Simulation summary

Q: What does DFT-r2SCAN give for Ni9AlSn2 (P4/mmm, no. 123) (remark: doubtful: it includes the strain energy of another functional's geometry)?
A: The energy of formation is -0.22 eV per atom.

Q: What does DFT-PBEsol give for Sr4In2Zn6Sn3Ge5 (Fmm2, no. 42)?
A: The energy of formation is -0.35 eV per atom.

Task: estimate the DFT-HSE06 result for Nb5AlC2 (P-6m2, no. 187) (remark: doubtful: it includes the strain energy of another functional's geometry).
Answer: energy of formation -0.52 eV per atom

Q: What does r2SCAN+D4 give for Li4UO5 (I4/m, no. 87)?
A: The energy of formation is -2.74 eV per atom.
Experiment gives it a formation enthalpy of -2639.4 kJ/mol (298.15 K, solution calorimetry).

Q: What does OFR2 give for MoPtCo6 (P4/mmm, no. 123)?
A: The energy of formation is 0.03 eV per atom.

Task: estimate the rev-vdW-DF2 result for K2AsGeH (P2_1/m, no. 11).
Answer: energy of formation -0.34 eV per atom

Task: estimate the DFT-PBEsol result for Ba2NbIrO6 (Fm-3m).
Answer: energy of formation -2.46 eV per atom

Q: What does PET-OMAD-S (machine-learned potential) give for NbV2Ge2Si4 (Fmm2, no. 42)?
A: The energy of formation is -0.41 eV per atom.